With r2SCAN, we obtain for the samarium nickel aluminum sulfide Sm3NiAlS7 in P63 a rms displacement along one axis at 0 K (Sm) of 0.036 Å, a rms displacement along one axis at 0 K (Ni) of 0.047 Å, a rms displacement along one axis at 0 K (Al) of 0.050 Å and a rms displacement along one axis at 0 K (S) of 0.051 Å.
Calculations on the rubidium gold iodide RbAuI3 in C2/m with r2SCAN+rVV10 yield a rms displacement along one axis at 0 K (Rb) of 0.067 Å, a rms displacement along one axis at 0 K (Au) of 0.042 Å and a rms displacement along one axis at 0 K (I) of 0.053 Å.
With r2SCAN, we obtain for CaCrTeO6 in P-31c a rms displacement along one axis at 0 K (Ca) of 0.049 Å, a rms displacement along one axis at 0 K (Cr) of 0.038 Å, a rms displacement along one axis at 0 K (Te) of 0.030 Å and a rms displacement along one axis at 0 K (O) of 0.055 Å.
Calculations on Lu2Ru2O7 in Fd-3m with r2SCAN yield a rms displacement along one axis at 0 K (Lu) of 0.032 Å, a rms displacement along one axis at 0 K (Ru) of 0.029 Å and a rms displacement along one axis at 0 K (O) of 0.053 Å.
With r2SCAN, we obtain for the strontium vanadium oxide Sr5V3O13 in P63/m a rms displacement along one axis at 0 K (Sr) of 0.043 Å, a rms displacement along one axis at 0 K (V) of 0.039 Å and a rms displacement along one axis at 0 K (O) of 0.067 Å.
With r2SCAN, we obtain for intermetallic YFe6Ga6 in Immm a rms displacement along one axis at 0 K (Y) of 0.038 Å, a rms displacement along one axis at 0 K (Fe) of 0.039 Å and a rms displacement along one axis at 0 K (Ga) of 0.042 Å.
With r2SCAN, we obtain for Sm2SiO4Se in Pbcm a rms displacement along one axis at 0 K (Sm) of 0.033 Å, a rms displacement along one axis at 0 K (Si) of 0.039 Å, a rms displacement along one axis at 0 K (O) of 0.053 Å and a rms displacement along one axis at 0 K (Se) of 0.043 Å.
Calculations on the strontium magnesium gallium nitride SrMg2Ga2N4 in Cm with r2SCAN yield a rms displacement along one axis at 0 K (Sr) of 0.042 Å, a rms displacement along one axis at 0 K (Mg) of 0.049 Å, a rms displacement along one axis at 0 K (Ga) of 0.036 Å and a rms displacement along one axis at 0 K (N) of 0.054 Å.
With r2SCAN, we obtain for Hf5BN4 in I4/m a rms displacement along one axis at 0 K (Hf) of 0.027 Å, a rms displacement along one axis at 0 K (B) of 0.050 Å and a rms displacement along one axis at 0 K (N) of 0.051 Å.
Calculations on RbMo(SO4)2 in P-3 with r2SCAN+U yield a rms displacement along one axis at 0 K (Rb) of 0.055 Å, a rms displacement along one axis at 0 K (Mo) of 0.036 Å, a rms displacement along one axis at 0 K (S) of 0.043 Å and a rms displacement along one axis at 0 K (O) of 0.065 Å.
With r2SCAN, we obtain for sodium tetrahydroborate in Pnma a rms displacement along one axis at 0 K (Na) of 0.080 Å, a rms displacement along one axis at 0 K (B) of 0.082 Å and a rms displacement along one axis at 0 K (H) of 0.163 Å.
Calculations on the barium strontium magnesium sulfide BaSrMgS3 in Pnma with r2SCAN+rVV10 yield a rms displacement along one axis at 0 K (Ba) of 0.039 Å, a rms displacement along one axis at 0 K (Sr) of 0.044 Å, a rms displacement along one axis at 0 K (Mg) of 0.055 Å and a rms displacement along one axis at 0 K (S) of 0.055 Å.
Calculations on the barium magnesium selenide Ba2MgSe3 in Pnma with r2SCAN+rVV10 yield a rms displacement along one axis at 0 K (Ba) of 0.040 Å, a rms displacement along one axis at 0 K (Mg) of 0.058 Å and a rms displacement along one axis at 0 K (Se) of 0.045 Å.
Calculations on the yttrium zinc sulfide Y2ZnS4 in Pnma with r2SCAN yield a rms displacement along one axis at 0 K (Y) of 0.042 Å, a rms displacement along one axis at 0 K (Zn) of 0.049 Å and a rms displacement along one axis at 0 K (S) of 0.052 Å.
Calculations on RbZn4As2P in P4/mmm with r2SCAN yield a rms displacement along one axis at 0 K (Rb) of 0.056 Å, a rms displacement along one axis at 0 K (Zn) of 0.052 Å, a rms displacement along one axis at 0 K (As) of 0.045 Å and a rms displacement along one axis at 0 K (P) of 0.058 Å.
Calculations on anatase hafnium dioxide with r2SCAN yield a rms displacement along one axis at 0 K (Hf) of 0.027 Å and a rms displacement along one axis at 0 K (O) of 0.056 Å.
With r2SCAN, we obtain for zircon-type lutetium orthophosphate in I41/amd a rms displacement along one axis at 0 K (Lu) of 0.028 Å, a rms displacement along one axis at 0 K (P) of 0.037 Å and a rms displacement along one axis at 0 K (O) of 0.054 Å.
Calculations on KCuGaF6 in P21/c with r2SCAN yield a rms displacement along one axis at 0 K (K) of 0.069 Å, a rms displacement along one axis at 0 K (Cu) of 0.045 Å, a rms displacement along one axis at 0 K (Ga) of 0.039 Å and a rms displacement along one axis at 0 K (F) of 0.066 Å.
Calculations on the barium lutetium oxide Ba2Lu2O5 in Ima2 with r2SCAN yield a rms displacement along one axis at 0 K (Ba) of 0.037 Å, a rms displacement along one axis at 0 K (Lu) of 0.031 Å and a rms displacement along one axis at 0 K (O) of 0.063 Å.
Calculations on the neodymium iron oxide Nd3FeO6 in Cmc21 with r2SCAN+U yield a rms displacement along one axis at 0 K (Nd) of 0.032 Å, a rms displacement along one axis at 0 K (Fe) of 0.039 Å and a rms displacement along one axis at 0 K (O) of 0.057 Å.
Calculations on AlB2-type CrB2 in P6/mmm with r2SCAN yield a rms displacement along one axis at 0 K (Cr) of 0.038 Å and a rms displacement along one axis at 0 K (B) of 0.052 Å.
With r2SCAN, we obtain for C15 TaV2 in Fd-3m a rms displacement along one axis at 0 K (Ta) of 0.029 Å and a rms displacement along one axis at 0 K (V) of 0.041 Å.
With r2SCAN, we obtain for strontium chloride phosphate in P63/m a rms displacement along one axis at 0 K (Sr) of 0.041 Å, a rms displacement along one axis at 0 K (P) of 0.041 Å, a rms displacement along one axis at 0 K (O) of 0.062 Å and a rms displacement along one axis at 0 K (Cl) of 0.057 Å.
With r2SCAN, we obtain for Sr3MgGeN4 in Pnna a rms displacement along one axis at 0 K (Sr) of 0.041 Å, a rms displacement along one axis at 0 K (Mg) of 0.050 Å, a rms displacement along one axis at 0 K (Ge) of 0.035 Å and a rms displacement along one axis at 0 K (N) of 0.059 Å.
Calculations on the cobalt aluminum chromium sulfide CoAlCr4S8 in F-43m with r2SCAN yield a rms displacement along one axis at 0 K (Co) of 0.045 Å, a rms displacement along one axis at 0 K (Al) of 0.049 Å, a rms displacement along one axis at 0 K (Cr) of 0.041 Å and a rms displacement along one axis at 0 K (S) of 0.047 Å.
Calculations on SbOF3 in P-1 with r2SCAN+rVV10 yield a rms displacement along one axis at 0 K (Sb) of 0.037 Å, a rms displacement along one axis at 0 K (O) of 0.062 Å and a rms displacement along one axis at 0 K (F) of 0.068 Å.
With r2SCAN, we obtain for the gallium rhodium fluoride GaRhF6 in R-3 a rms displacement along one axis at 0 K (Ga) of 0.036 Å, a rms displacement along one axis at 0 K (Rh) of 0.031 Å and a rms displacement along one axis at 0 K (F) of 0.058 Å.
Calculations on CaFeOSe in Pnma with r2SCAN yield a rms displacement along one axis at 0 K (Ca) of 0.051 Å, a rms displacement along one axis at 0 K (Fe) of 0.049 Å, a rms displacement along one axis at 0 K (O) of 0.058 Å and a rms displacement along one axis at 0 K (Se) of 0.044 Å.
With r2SCAN, we obtain for nadorite (PbSbO2Cl) a rms displacement along one axis at 0 K (Pb) of 0.037 Å, a rms displacement along one axis at 0 K (Sb) of 0.035 Å, a rms displacement along one axis at 0 K (O) of 0.060 Å and a rms displacement along one axis at 0 K (Cl) of 0.066 Å.
Calculations on the calcium bismuth oxide CaBi4O9 in P2/c with r2SCAN yield a rms displacement along one axis at 0 K (Ca) of 0.049 Å, a rms displacement along one axis at 0 K (Bi) of 0.030 Å and a rms displacement along one axis at 0 K (O) of 0.062 Å.
With r2SCAN, we obtain for La2Cu2O2TeS in P4mm a rms displacement along one axis at 0 K (La) of 0.034 Å, a rms displacement along one axis at 0 K (Cu) of 0.060 Å, a rms displacement along one axis at 0 K (O) of 0.057 Å, a rms displacement along one axis at 0 K (Te) of 0.039 Å and a rms displacement along one axis at 0 K (S) of 0.055 Å.
Calculations on the barium niobium nitride Ba2NbN3 in C2/c with r2SCAN yield a rms displacement along one axis at 0 K (Ba) of 0.039 Å, a rms displacement along one axis at 0 K (Nb) of 0.033 Å and a rms displacement along one axis at 0 K (N) of 0.065 Å.